Calculated properties

crystal, space group, functional, result
Ba6Zn2Al, "Immm, orthorhombic", r²SCAN, magnetisation 0.016 T; spin polarisation at Fermi level 6 %
Pu2BrCl3, "C2/m, monoclinic", r2SCAN+U, magnetisation 0.69 T
Zr6MoTe2, "P-62m, hexagonal", r²SCAN, magnetisation 0.070 T; spin polarisation at Fermi level 44 %
Gd2Ag, I4/mmm, r²SCAN, magnetisation 2.28 T; spin polarisation at Fermi level -12 %
TlCuGaF6, "C2, monoclinic", r2SCAN+U, magnetisation 0.080 T
GdMoB4, "Pbam, orthorhombic", r²SCAN, magnetisation 1.27 T
Ca5Zn2Bi, "I4/mcm, tetragonal", r²SCAN, magnetisation 0.066 T; spin polarisation at Fermi level 30 %
Ni12Cu3Zn, P4/mmm, r²SCAN, magnetisation 0.44 T; spin polarisation at Fermi level -56 %
NaTl2MnBr6, P-1, r2SCAN+U+rVV10, magnetisation 0.16 T
FeCo4Pt3, Immm, r²SCAN, magnetisation 1.36 T; spin polarisation at Fermi level -65 %
Eu6PoO12, "R-3, rhombohedral", r²SCAN, magnetisation 1.50 T
CrNi2Pd, "P4/mmm, tetragonal", r²SCAN, magnetisation 0.17 T; spin polarisation at Fermi level -41 %